Zn-doped wurtzite Al0.67Sc0.33N with 6.25% cation substitution and compensating N vacancies on 2.08% of N sites, stress-free, Al29Sc16Zn3N47 SQS supercell, one configuration by DFT-r2SCAN (remark: not checked against measurements) => lattice constant a 3.278 Å, unit-cell parameter c 5.025 Å
a-InGaZnO (In:Ga:Zn = 3:1:2), Ga atom (neighbours O at 1.81, 1.84, 1.86 and 1.87 Å; nearest metal Zn at 3.00 Å; 3.27 Å from the defect) at interstitial H (charge +1; as a hydroxyl; nearest metals In at 2.5 Å, Zn at 2.5 Å, Zn at 2.5 Å, Ga at 2.7 Å and Ga at 3.0 Å) by r2SCAN ΔSCF (remark: not checked against measurements; a learned potential made the glass; without the cell's charged background, about 0.2 eV higher per unit of positive charge) => gallium 2p core-level binding energy minus its mean value in the film without defects -0.27 eV